First-principles data

formula  case  theory  remark  average polar shift of Zr in the a direction [angstrom]  average b-axis polar displacement of zirconium atoms [angstrom]  avg. Zr polar shift ∥ c [angstrom]  ionic polarization P$_{ion}$ (nominal charges) [μC/cm²]
perovskite-structured CaZrO$_3$  (001) film at +3% biaxial strain, space group Cc, pseudocubic axes a ≤ b  PBEsol  not checked against measurements  0.142  0.142  0.094  48.7